crystal	space group	theory	remark	result
Fe2NiPdN	P4/mmm	r²SCAN	elastically unstable	elastic constant (C66) -26.3 GPa
Rb2AuBr	Cmcm	r²SCAN+rVV10	-	field gradient Vzz (Au) 19.2 ×10²¹ V/m²; field gradient's asymmetry (Au) 0.29; quadrupole coupling size (Au) 254 MHz; highest NQR line (Au) 129 MHz